First-principles data

gas-phase insertion MoCp2Cl2 + SiCl2 → Mo(SiCl3)Cp2Cl | r2SCAN-D4//ωB97X-D3(BJ) (remark: the same calculation in ωB97M-V missed its lab check on activation energies; spin-contaminated) | ΔH‡(298 K) relative to separated reactants on the singlet surface -17.3 kJ mol⁻¹
the gas-phase ligand exchange Ga(CH3)3 + GeH4 → GaH(CH3)2 + GeH3CH3 | PW6B95-D3(BJ)//ωB97X-D3(BJ) (remark: not checked against measurements) | ΔH‡(298 K) relative to separated reactants on the singlet surface 127.8 kJ mol⁻¹
gas-phase reaction Hf(CH3O)(MeCp)2(CH3) + cyclo[OSiH2OSiH2OSiH2] → Hf(OSiH2OSiH2OSiH2(cyclo[C(CH3)CHCHCHCH]))(CH3O)(MeCp)(CH3), second reactant: a molecular model of a siloxane ring of three Si; surface modeled: silica | r2SCAN-D4//ωB97X-D3(BJ) (remark: not checked against measurements; a far lower saddle may exist) | ΔH‡(298 K) relative to separated reactants on the singlet surface 150.7 kJ mol⁻¹
gas-phase reaction Mo(cyclo[CH2CHCHCHCHCHCH])(CO)2 + Si(NH2)(OSiH3)3 → MoH(NHSi(OSiH3)3)(cyclo[CH2CHCHCHCHCHCH])(CO)2, second reactant: a molecular model of an amino group on oxide; surface modeled: silicon oxynitride | ωB97M-V//ωB97X-D3(BJ) (remark: not checked against measurements) | ΔH‡(298 K) relative to separated reactants on the singlet surface 11.5 kJ mol⁻¹
abstraction reaction Si(OCH₃)₄ + OH → Si(OCH₂)(OCH₃)₃ + H₂O in the gas phase | PW6B95-D3(BJ)//ωB97X-D3(BJ) (remark: the same calculation in ωB97M-V missed its lab check on activation energies) | enthalpy of the doublet transition state relative to the separated reactants at 298 K -24.9 kJ mol⁻¹
protolytic elimination of HCl from Sn(OH)Cl₃ + H₂O to form Sn(OH)₂Cl₂ in the gas phase | ωB97M-V//ωB97X-D3(BJ) (remark: this method missed its lab check on activation energies; the saddle lies below the separated products) | ΔH‡(298 K) relative to separated reactants on the singlet surface 46.6 kJ mol⁻¹
abstraction reaction Nb(CH₃)₃Cl₂ + CH₃ → Nb(CH₂)(CH₃)₂Cl₂ + CH₄ in the gas phase | PBE0-D3(BJ)//ωB97X-D3(BJ) (remark: the same calculation in ωB97M-V missed its lab check on activation energies) | enthalpy of the doublet transition state relative to the separated reactants at 298 K 17.1 kJ mol⁻¹
gas-phase protolysis Sc(Me-amd)3 + CH3OH → Sc(Me-amd)2(CH3O) + HMe-amd, HMe-amd: N,N'-dimethylacetamidine, Me-amd: N,N'-dimethylacetamidinate | ωB97M-V//ωB97X-D3(BJ) (remark: this method missed its lab check on activation energies; the saddle lies below the separated products) | ΔH‡(298 K) relative to separated reactants on the singlet surface -50.8 kJ mol⁻¹
abstraction reaction SiH₂Cl₂ + GeH₃ → SiH₂Cl + GeH₃Cl in the gas phase | ωB97M-V//ωB97X-D3(BJ) (remark: this method missed its lab check on activation energies) | enthalpy of the doublet transition state relative to the separated reactants at 298 K 98.0 kJ mol⁻¹
the gas-phase oxygen transfer Co(CH2CHCH2)(CO)2 + N2O → CoO(CH2CHCH2)(CO)2 + N2 | ωB97M-V//ωB97X-D3(BJ) (ωB97X-V for some structures) (remark: this method missed its lab check on activation energies; spin-contaminated; a far lower saddle may exist) | ΔH‡(298 K) relative to separated reactants on the singlet surface 97.7 kJ mol⁻¹
vapor-phase conversion of InH(CH₃)₂ and SiH₄ into InH₂(CH₃) and SiH₃CH₃ by exchange of ligands | CCSD(T)//ωB97X-D3(BJ) (remark: not checked against measurements; its basis overbinds saddles with such heavy atoms, so the barrier is probably too low) | ΔH‡(298 K) relative to separated reactants on the singlet surface 121.0 kJ mol⁻¹
the gas-phase protolysis WO(OH)2F2 + H2O → WO(OH)3F + HF | PW6B95-D3(BJ)//ωB97X-D3(BJ) (remark: the same calculation in ωB97M-V missed its lab check on activation energies; the saddle lies below the separated products) | ΔH‡(298 K) relative to separated reactants on the singlet surface 1.4 kJ mol⁻¹
protonolysis reaction AlH(CH₃)₂ + (CH₃)₂NNH₂ → Al(CH₃N(CH₃)NH)(CH₃)₂ + H₂ in the gas phase | PBE0-D3(BJ)//ωB97X-D3(BJ) (remark: the same calculation in ωB97M-V missed its lab check on activation energies) | ΔH‡(298 K) relative to separated reactants on the singlet surface -14.8 kJ mol⁻¹
the gas-phase protolysis Co(CH2CHCH2)(CO)3 + CH3CH(CH3)OH → Co(CH3CH(CH3)O)(CO)3 + CH3CHCH2 | r2SCAN-D4//ωB97X-D3(BJ) (remark: the same calculation in ωB97M-V missed its lab check on activation energies) | ΔH‡(298 K) relative to separated reactants on the singlet surface 84.2 kJ mol⁻¹
homogeneous gas reaction MoOCl₃ + N₂H₄ → Mo(NH₂NH)(OH)Cl₃ (addition route) | r2SCAN-D4//ωB97X-D3(BJ) (remark: not checked against measurements) | enthalpy of the doublet transition state relative to the separated reactants at 298 K 20.2 kJ mol⁻¹
protonolysis reaction Ga(CH₃)₃ + CH₃CH(CH₃)OH → Ga(CH₃CH(CH₃)O)(CH₃)₂ + CH₄ in the gas phase | PW6B95-D3(BJ)//ωB97X-D3(BJ) (remark: the same calculation in ωB97M-V missed its lab check on activation energies) | ΔH‡(298 K) relative to separated reactants on the singlet surface 31.6 kJ mol⁻¹
protolytic elimination of HF from TiF₄ + PH₃ to form Ti(PH₂)F₃ in the gas phase | ωB97M-V//ωB97X-D3(BJ) (remark: this method missed its lab check on activation energies) | ΔH‡(298 K) relative to separated reactants on the singlet surface 164.6 kJ mol⁻¹
the gas-phase oxygen transfer MoBr4 + N2O → MoOBr4 + N2 | PBE0-D3(BJ)//ωB97X-D3(BJ) (remark: the same calculation in ωB97M-V missed its lab check on activation energies; spin-contaminated; a far lower saddle may exist) | ΔH‡(298 K) relative to separated reactants on the singlet surface 140.6 kJ mol⁻¹
protonolysis reaction ScBr₃ + CH₃C(O)OH → Sc(CH₃C(O)O)Br₂ + HBr in the gas phase | PW6B95-D3(BJ)//ωB97X-D3(BJ) (remark: the same calculation in ωB97M-V missed its lab check on activation energies; the saddle lies below the separated products) | ΔH‡(298 K) relative to separated reactants on the singlet surface -70.9 kJ mol⁻¹
vapor-phase conversion of AlH₂Cl and SiH₄ into AlH₃ and SiH₃Cl by exchange of ligands | ωB97M-V//ωB97X-D3(BJ) (remark: not checked against measurements) | ΔH‡(298 K) relative to separated reactants on the singlet surface 77.7 kJ mol⁻¹
the gas-phase oxidative addition IrH(CO)3 + CH3OH → IrH2(CH3O)(CO)3 | CCSD(T)//ωB97X-D3(BJ) (remark: the same calculation in ωB97M-V missed its lab check on activation energies; its basis overbinds saddles with such heavy atoms, so the barrier is probably too low) | ΔH‡(298 K) relative to separated reactants on the singlet surface 120.7 kJ mol⁻¹
the gas-phase abstraction Pt(CH3)2(CO)2 + CH3 → Pt(CH2)(CH3)(CO)2 + CH4 | PW6B95-D3(BJ)//ωB97X-D3(BJ) (remark: the same calculation in ωB97M-V missed its lab check on activation energies) | enthalpy of the doublet transition state relative to the separated reactants at 298 K 35.1 kJ mol⁻¹
gas-phase protolysis Mo((CH3)3CN)2Cl2 + HCOOH → Mo((CH3)3CN)2(HCOO)Cl + HCl | r2SCAN-D4//ωB97X-D3(BJ) (remark: the same calculation in ωB97M-V missed its lab check on activation energies; the saddle lies below the separated products; a lower saddle may exist) | ΔH‡(298 K) relative to separated reactants on the singlet surface 13.7 kJ mol⁻¹
gas-phase protonolysis of MeCpPtMe3 by HBr, giving Pt(CH₃)₃Br and MeCpH, MeCpH: 1-methylcyclopentadiene | PBE0-D3(BJ)//ωB97X-D3(BJ) (remark: the same calculation in ωB97M-V missed its lab check on activation energies) | ΔH‡(298 K) relative to separated reactants on the singlet surface 56.1 kJ mol⁻¹
gas-phase oxidative addition Ir(EtCp)(CO) + CH3CH2I → Ir(C2H5)(EtCp)I(CO) | PW6B95-D3(BJ)//ωB97X-D3(BJ) (remark: the same calculation in ωB97M-V missed its lab check on activation energies; strong spin-orbit coupling is left out; backside and radical paths weren't searched) | ΔH‡(298 K) relative to separated reactants on the singlet surface -43.2 kJ mol⁻¹
vapor-phase conversion of SiHI₂CH₂CH₃ and Zn(C₂H₅)₂ into SiI₂(CH₂CH₃)₂ and ZnH(C₂H₅) by exchange of ligands | PBE0-D3(BJ)//ωB97X-D3(BJ) (remark: not checked against measurements) | ΔH‡(298 K) relative to separated reactants on the singlet surface 90.2 kJ mol⁻¹
protolytic elimination of HCl from PtClF(CO)₂ + HF to form PtF₂(CO)₂ in the gas phase | r2SCAN-D4//ωB97X-D3(BJ) (remark: the same calculation in ωB97M-V missed its lab check on activation energies) | ΔH‡(298 K) relative to separated reactants on the singlet surface 63.1 kJ mol⁻¹
homogeneous gas reaction RuOF₄ + H₂S → Ru(OH)(SH)F₄ (addition route) | r2SCAN-D4//ωB97X-D3(BJ) (remark: not checked against measurements; spin-contaminated; a far lower saddle may exist) | activation enthalpy at 298 K relative to the separated reactants on the triplet surface 50.3 kJ mol⁻¹
gas-phase oxidative addition Ru(chd)(CO)2 + H2S → RuH(chd)(SH)(CO)2, chd: 1,3-cyclohexadiene | r2SCAN-D4//ωB97X-D3(BJ) (remark: the same calculation in ωB97M-V missed its lab check on activation energies) | ΔH‡(298 K) relative to separated reactants on the singlet surface -35.0 kJ mol⁻¹
gas-phase addition of N₂H₄ to W((CH₃)₃CN)2(N(CH₃)₂)2 giving W((CH₃)₃CNH)((CH₃)₃CN)(N(CH₃)₂)2(NH₂NH) | PW6B95-D3(BJ)//ωB97X-D3(BJ) (remark: not checked against measurements) | ΔH‡(298 K) relative to separated reactants on the singlet surface 76.2 kJ mol⁻¹
protolytic elimination of HCl from SnCl₂ + HBr to form SnBrCl in the gas phase | r2SCAN-D4//ωB97X-D3(BJ) (remark: the same calculation in ωB97M-V missed its lab check on activation energies; the saddle lies below the separated products) | ΔH‡(298 K) relative to separated reactants on the singlet surface -34.7 kJ mol⁻¹
protolytic elimination of HCl from BCl₂F + HF to form BClF₂ in the gas phase | PW6B95-D3(BJ)//ωB97X-D3(BJ) (remark: the same calculation in ωB97M-V missed its lab check on activation energies) | ΔH‡(298 K) relative to separated reactants on the singlet surface 50.8 kJ mol⁻¹